When hexagonal DyCuCd (space group No. 189) is calculated with r2SCAN, the rms displacement along one axis at 298 K (Dy) is 0.095 Å, the rms displacement along one axis at 298 K (Cu) is 0.103 Å and the rms displacement along one axis at 298 K (Cd) is 0.098 Å. We ran HSE06 + spin-orbit coupling on electrons in Sn2OF5 (space group C2/m) and found that its Seebeck coefficient at 900 K (doping 1e+18 per cm³) is -546 μV/K, its Seebeck coefficient at 900 K (doping 1e+19 per cm³) is -350 μV/K and its Seebeck coefficient at 900 K (doping 1e+20 per cm³) is -166 μV/K. When Ge4Te3Se (space group R3m) is calculated with r2SCAN + spin-orbit coupling (remark: The undoped crystal's own electrons and holes change the coefficient by 10 μV/K or more up to 10¹⁹ per cm³ at 600 K and up to 10²⁰ at 900 K, and the second set's often at heavier doping and lower temperature too. Those values hang on the gap, and on giving electrons and holes the same relaxation time. r2SCAN usually makes a gap too narrow. HSE06 gives these bands a gap of 0.42 eV), the undoped Seebeck coefficient with scattering by density of states (300 K) is -109 μV/K, the undoped Seebeck coefficient with scattering by density of states (600 K) is -95 μV/K and the undoped Seebeck coefficient with scattering by density of states (900 K) is -64 μV/K. We ran HSE06 + spin-orbit coupling on p-type conduction in langasite-type Ba$_{3}$Ga$_{3}$NbSi$_{2}$O$_{14}$ and found that its Seebeck coefficient at 300 K (doping 1e+18 per cm³) is 702 μV/K, its Seebeck coefficient at 300 K (doping 1e+19 per cm³) is 504 μV/K, its Seebeck coefficient at 300 K (doping 1e+20 per cm³) is 306 μV/K and its Seebeck coefficient at 300 K (doping 1e+21 per cm³) is 115 μV/K.